## amorphous InGaZnO4, In atom (neighbours O at 2.07, 2.12, 2.13, 2.16 and 2.18 Å; nearest metal Zn at 3.19 Å; 4.91 Å from the defect) at an O vacancy holding one H (charge 0; as H on metal; the missing O was bonded to 2 In and 1 Zn; nearest metals In at 2.0 Å, In at 2.0 Å, Zn at 2.2 Å, Ga at 2.9 Å and Ga at 3.0 Å)
HSE06 on r2SCAN geometries results
remark: not checked against measurements; a learned potential made the glass; it may ionize in a larger cell; this method's Ga and In couplings were 30 to 70% too small in two measured radicals; the isotropic part lacks core polarization; this form is never the stable one in HSE06
isotropic ¹¹⁵In hyperfine coupling: 48.7 MHz
principal ¹¹⁵In hyperfine value (smallest in size): 46.7 MHz
principal ¹¹⁵In hyperfine value (middle in size): 47.1 MHz
principal ¹¹⁵In hyperfine value (largest in size): 52.5 MHz